First-principles data

We ran DFT-r2SCAN on the ScSi/CdTe(001) interface and found that its interfacial energy per unit area (γ$_{int}$) is 0.397 J/m2.

When Ta on GaAs(110) is calculated with DFT-r2SCAN, the interfacial energy per unit area (γ$_{int}$) is 0.0848 J/m2.